First-principles data

## CsGaP [Immm], (100) surface, 3.8 Å film
PET-OMAD-S (machine-learned potential) results
surface energy σ: 0.51 J/m²